- α-cristobalite SiO₂(101) surface with 4.9 single silanol groups per nm², I atom (bonded to B; one of 3 alike) of intact adsorbed BI3, 0.61 nm⁻² coverage: PBEsol ΔSCF on r2SCAN+rVV10 geometries (remark: its lab check passed, but had no case like this) core-level I 3d5/2 binding energy (from the vacuum level of the adsorbate-free surface, calibrated to one measured line) 625.61 eV
- hydroxylated α-Al₂O₃(0001) (15.3 bridging OH/nm²), I atom (in HfI3; bonded to Hf; accepting an H bond from O; one of 3 alike) of the adsorbed product of the step O-H* + HfI4 → O-HfI3* + HI, 0.73 nm⁻² coverage: PBEsol ΔSCF on r2SCAN+rVV10 geometries (remark: its lab check passed, but had no case like this; the product may have lower forms) core-level I 3d5/2 binding energy (from the vacuum level of the adsorbate-free surface, calibrated to one measured line) 623.42 eV